Simulation summary

P trapped at a vacancy of Si in TiSi in Pnma (phosphorus with 2 Si and 7 Ti in its coordination shell) was studied in r²SCAN (remark: not checked against measurements), where its binding energy of interstitial phosphorus to the vacancy excluding ZPE (positive for attraction) equals 6.38 eV and its binding energy E_b between the vacancy and the P interstitial (zero-point vibrations included, positive if binding is favourable) equals 6.39 eV.